DFT results

Task: estimate the HSE06 on r²SCAN geometries result for a Zn atom (bonded to 4 O at 1.92 to 2.03 Å) in Ga-Zn-O in the amorphous phase (Ga:Zn at. ratio 1:2) (defect-free, melt-quenched sample 4) (remark: such values missed their lab check; a learned potential made the glass; the sign means little, as η is near 1).
Answer: ⁶⁷Zn quadrupole coupling constant (C_Q) 17.5 MHz

Task: estimate the DFT-r2SCAN result for a Zn atom (with a share of the trapped electrons; neighbours O at 1.92, 1.99 and 2.26 Å; nearest metal Zn at 2.49 Å; 3.47 Å from the defect) at interstitial H (charge -1; as a hydroxyl; nearest metals Zn at 2.4 Å, Zn at 2.4 Å, Zn at 2.5 Å, Ga at 2.6 Å and Zn at 2.8 Å) in Ga-Zn-O in the amorphous phase (Ga:Zn at. ratio 1:5) (remark: such values missed their lab check; a learned potential made the glass; metals trap two of the electrons, and in HSE06 such forms are almost never as stable as charge +1).
Answer: ⁶⁷Zn quadrupole coupling constant (C_Q) 31.6 MHz and quadrupolar asymmetry parameter η_Q 0.31

Task: estimate the HSE06 on r²SCAN geometries result for a Zn atom (bonded to 4 O at 1.94 to 2.05 Å) in In-Zn-O in the amorphous phase (In:Zn at. ratio 1:2) (defect-free, melt-quenched sample 4) (remark: such values missed their lab check; a learned potential made the glass).
Answer: ⁶⁷Zn quadrupole coupling constant (C_Q) 13.4 MHz

Q: What does LAK on r²SCAN geometries give for a Zn atom (bonded to 4 O; 3.51 Å from the defect) at an O vacancy with one H 2.3 Å away (charge -1; as H on metal; the missing O was bonded to 1 Ga and 3 Zn; the metals nearest to the vacant site are Ga at 1.5 Å, Zn at 1.7 Å, Zn at 1.7 Å, Zn at 2.6 Å and In at 3.4 Å) in amorphous indium gallium zinc oxide with an atomic ratio of In:Ga:Zn = 1:3:6 (remark: such values missed their lab check; a learned potential made the glass; metals trap two of the electrons, and in HSE06 such forms are almost never as stable as charge +1)?
A: The ⁶⁷Zn quadrupole coupling constant (C_Q) is 23.5 MHz.

Task: estimate the HSE06 on r²SCAN geometries result for a Zn atom (bonded to 5 O; 3.86 Å from the defect) at an O vacancy holding one H (charge +1; as H on metal; the missing O was bonded to 4 Zn; nearest metals Zn at 1.9 Å, Zn at 2.0 Å, Zn at 2.1 Å, Zn at 2.1 Å and Zn at 3.5 Å) in In-Zn-O in the amorphous phase (In:Zn at. ratio 1:5) (remark: such values missed their lab check; a learned potential made the glass).
Answer: ⁶⁷Zn quadrupole coupling constant (C_Q) 10.7 MHz

Task: estimate the DFT-r2SCAN result for a Zn atom (bonded to 4 O; 3.30 Å from the defect) at an O vacancy holding one H (charge +1; as H on metal; the missing O was bonded to 2 Ga and 1 Zn; nearest metals Ga at 1.6 Å, Ga at 2.0 Å, Zn at 2.5 Å, Zn at 3.1 Å and Zn at 3.3 Å) in Ga-Zn-O in the amorphous phase (Ga:Zn at. ratio 1:1) (remark: such values missed their lab check; a learned potential made the glass).
Answer: ⁶⁷Zn quadrupole coupling constant (C_Q) -29.6 MHz and quadrupolar asymmetry parameter η_Q 0.42

Q: What does HSE06 on r²SCAN geometries give for a Zn atom (bonded to 4 O; to 5 O without the defect; 2.00 Å from the defect) at an O vacancy holding one H (charge -1; as H on metal; the missing O was bonded to 1 In and 3 Zn; nearest metals In at 1.6 Å, Zn at 2.0 Å, Zn at 2.0 Å, Zn at 2.2 Å and Zn at 3.1 Å) in amorphous In-Ga-Zn oxide (In:Ga:Zn = 2:1:3) (remark: such values missed their lab check; a learned potential made the glass; it may ionize in a larger cell; metals trap two of the electrons, and in HSE06 such forms are almost never as stable as charge +1)?
A: The ⁶⁷Zn quadrupole coupling constant (C_Q) is -21.6 MHz.

Q: What does DFT-r2SCAN give for a Zn atom (bonded to 4 O at 1.98 to 2.05 Å) (the lower in coupling of 2 such) in In-Zn-O in the amorphous phase (In:Zn at. ratio 1:3) (defect-free, melt-quenched sample 7) (remark: such values missed their lab check; a learned potential made the glass)?
A: The ⁶⁷Zn quadrupole coupling constant (C_Q) is 21.5 MHz and the quadrupolar asymmetry parameter η_Q is 0.53.